Calculated properties

* Ta₂CrS₆ in C2/m, #12, 2D sheet, 2 monolayers: HSE06+D3(BJ) calculated band gap 0.0 eV
* SrAl, (11-20) film, about 9 Å thick, with In for the outermost Al: r²SCAN density of states within about 0.2 eV of the Fermi level 1.000 states/eV per atom
* KRh2P2 in I4/mmm, (100) surface, 3.9 Å film: r2SCAN+D3(BJ)-ATM surface energy 1.3 J/m²
* Ti₃Pd₄Al in Pmma, #51: AM05 density of states within about 0.4 eV of the Fermi level 1.081 states/eV per atom, spin polarisation near the Fermi level 1.46 %, largest spin moment on one atom 0.176 μB
* RuPtNi₂Al₄ in P4/mmm, #123, Au(Ni) center (site 1 of 2), substitution level 1/8: PET-OMat-S (machine-learned potential) substitution energy 1.0 eV
* Ga₃AlN₃As in Pm, #6: r²SCAN shear modulus (Hill average) 80.90 GPa, Young's modulus (Hill average) 204.4 GPa, Poisson's ratio (Hill average) 0.264, Vickers hardness (empirical estimate) 12.22 GPa, longitudinal speed of sound in a polycrystal 6.831 km/s, transverse speed of sound in a polycrystal 3.870 km/s
* Mg₂Cd₃S₃Se₂(100) in Imm2, #44, film 6.2 angstroms in thickness: SG4 calculated smallest direct gap 1.748 eV
* PtNi₂ in I4₁/amd, #141: PET-OMat-S (machine-learned potential) volume 13 Å³ per atom
* BaMnPtO₆(112̄0) in P312, #149, film 5.1 angstroms in thickness: BLYP net moment 0.1 μB per atom
* Y₃GeC in Cmcm, #63, V(Ge)⁰ center, supercell of 30 atoms: r²SCAN density of states within about 0.4 eV of the Fermi level 0.737 states/eV per atom
* NaCrSe₂ in P3̄m1, #164, Seᵢ⁰ center, supercell of 36 atoms: DD-RSH-CAM calculated widest gap near the Fermi level 1.637 eV, calculated gap between filled and empty levels 1.637 eV, net spin moment of the cell 27 μB, largest spin moment on one atom 3.213 μB
* In₂Sb₂Se₃Te₃ in C2/m, #12, 2D sheet, 2 monolayers: DFT-LDA ionization potential 5.4 eV
* LaCu2Zn10 in P-1, neutral Cu vacancy, 26-atom cell, from the pure elements: BEEF-vdW (remark: doubtful: it includes the strain energy of another functional's geometry) defect formation energy 0.8 eV
* BaSrZn₂Sn₂ in P3̄m1, #164: HSE density of states within about 0.4 eV of the Fermi level 0.199 states/eV per atom
* α-Ga2O3 in R-3c, Ir substituting for Ga, 1 in 16: GW (G₀W₀@r2SCAN) calculated gap between filled and empty levels 2.863 eV
* LaPtIn3 in I4mm: r2SCAN+D3(BJ)-ATM density of states within about 0.4 eV of the Fermi level 0.434 states/eV per atom
* D0c Pt₃Al, Nb(Al) center, x_Nb = 25%: GGA-PBEsol density of states within about 0.4 eV of the Fermi level 0.475 states/eV per atom
* InSbTe₂S in Cm, #8: PET-OMat-S+D3(BJ) (machine-learned potential) energy of formation -0.3 eV per atom
* calcium pyroniobate(110) in C2/m, #12, film 10.9 angstroms in thickness: r2SCAN+rVV10 electron affinity 2.5 eV
* Cu9GaAl2 in P4/mmm, Cd substituting for Al, 1 in 8: GGA-PBEsol substitution energy 1.0 eV
* Sc₅FeZn₄ in P4/mmm, #123: PBEsol+DMFT largest lasting moment of a d shell in the paramagnet 0.219 μB, largest instantaneous moment of a d shell 1.685 μB, mass enhancement of the quasiparticles 1.040
* TiNiC in P-62m, B substituting for C (next to 3 Ni and 6 Ti), 1 in 9: r²SCAN substitution energy -0.3 eV
* Pt₂Pd₃Cu in P4/mmm, #123, V(Pt)⁰ center, relative to the pure elements, supercell of 54 atoms: r2SCAN+rVV10 (remark: doubtful: it includes the strain energy of another functional's geometry) defect formation energy 1.6 eV
* Mn₂TiS₄ in C2/m, #12: HSE03 net moment 1.2 μB per atom